PbAg2SiS3Se (P1); DFT (PBEsol) (remark: without LO-TO splitting); highest zone-center phonon: 497 cm-1
rhombohedral PdNa₂O₂ (R-3m); DFT (r2SCAN) (remark: without LO-TO splitting); highest zone-center phonon: 385 cm-1